Calculated properties

At the DFT (r2SCAN) level, intermetallic YPt₂In₅ [Immm, No. 71] shows an interband ε2 at 3 eV of 14 and an interband ε2 at 5 eV of 6.6. At the DFT (r2SCAN) level, intermetallic Ag₆GaSn [P4/mmm, No. 123] shows an interband ε2 at 0.5 eV of 70, an interband ε2 at 0.75 eV of 34, an interband ε2 at 1 eV of 33, an interband ε2 at 1.25 eV of 20, an interband ε2 at 1.5 eV of 13 and an interband ε2 at 2 eV of 4.3. At the DFT (r2SCAN) level, Zr₂Ru₅InB₂ (zirconium ruthenium indium boride) [P4/mbm, No. 127] shows an interband ε2 at 3 eV of 23 and an interband ε2 at 5 eV of 13. At the DFT (r2SCAN) level, intermetallic SrCuSn₄ [P2₁/m, No. 11] shows an interband ε2 at 3 eV of 11 and an interband ε2 at 5 eV of 4.8. At the r2SCAN+rVV10 level, La₅Sb₂NSe [P4/mmm, No. 123] shows an interband ε2 at 3 eV of 7.3 and an interband ε2 at 5 eV of 9.3. At the DFT (r2SCAN) level, Mg2Zn [I4/mcm] shows an interband ε2 at 0.5 eV of 96, an interband ε2 at 0.75 eV of 87, an interband ε2 at 1 eV of 66, an interband ε2 at 1.25 eV of 42, an interband ε2 at 1.5 eV of 26 and an interband ε2 at 2 eV of 15. At the DFT (r2SCAN) level, LaRh3GeB [Cmcm] shows an interband ε2 at 0.5 eV of 17, an interband ε2 at 0.75 eV of 28, an interband ε2 at 1 eV of 26, an interband ε2 at 1.25 eV of 25, an interband ε2 at 1.5 eV of 26 and an interband ε2 at 2 eV of 19. At the DFT (r2SCAN) level, ScRh₂B₃ (scandium rhodium boride) [Cmcm, No. 63] shows an interband ε2 at 3 eV of 17 and an interband ε2 at 5 eV of 9.5. According to DFT (r2SCAN), PaH₂Te [Pmmn, No. 59] has an interband ε2 at 3 eV of 16 and an interband ε2 at 5 eV of 12. According to DFT (r2SCAN), intermetallic Ba₂Rh₃ [Cmce, No. 64] has an interband ε2 at 0.5 eV of 60, an interband ε2 at 0.75 eV of 47, an interband ε2 at 1 eV of 33, an interband ε2 at 1.25 eV of 21, an interband ε2 at 1.5 eV of 17 and an interband ε2 at 2 eV of 16. At the DFT (r2SCAN) level, Nd3Cu4Ge4 [Immm] shows an interband ε2 at 0.5 eV of 29, an interband ε2 at 0.75 eV of 19, an interband ε2 at 1 eV of 16, an interband ε2 at 1.25 eV of 16, an interband ε2 at 1.5 eV of 24 and an interband ε2 at 2 eV of 15. At the DFT (r2SCAN) level, intermetallic La₃CoAg₂ [Cmmm, No. 65] shows an interband ε2 at 0.5 eV of 93, an interband ε2 at 0.75 eV of 62, an interband ε2 at 1 eV of 41, an interband ε2 at 1.25 eV of 30, an interband ε2 at 1.5 eV of 25 and an interband ε2 at 2 eV of 19.